DFT results

Crystal	Space group	Case	Method	Remark	Result
tetragonal Hf5Zn3	P4/mmm, No. 123	-	r²SCAN	-	electronic DOS in a window of about ±0.2 eV centered on the Fermi energy 0.582 states/eV per atom
tetragonal MgPtIn4	I4/mcm, No. 140	Ni_Pt, 1/4 substitution	AM05	doubtful: it includes the strain energy of another functional's geometry	ΔE_sub 1.2 eV
tetragonal AgAlO2	I-42d, No. 122	neutral O_i, 32-atom supercell, referenced to the pure elements	HSE06	doubtful: it includes the strain energy of another functional's geometry	E_form 2.6 eV
monoclinic HfNb2TiO8	Pm, No. 6	Se_O (site 4 of 8), 1/16 substitution	HISS	-	electronic DOS in a window of about ±0.4 eV centered on the Fermi energy 0.130 states/eV per atom
Fr2PoCl4Br2	I4/mmm	-	r²SCAN	-	ΔHf -1.5 eV/atom
InCrBF6	P1	-	PBEsol	-	largest on-site spin moment 3.066 μB
VFe3	Fmmm	-	PBEsol	doubtful	electronic DOS in a window of about ±0.4 eV centered on the Fermi energy 1.003 states/eV per atom; electron spin polarization in an energy window around EF -33.86 %; largest on-site spin moment 2.083 μB
rhombohedral Sc4Pt2AuAg	R-3m, No. 166	neutral H_i, 32-atom simulation cell	LDA	-	electronic DOS in a window of about ±0.4 eV centered on the Fermi energy 0.743 states/eV per atom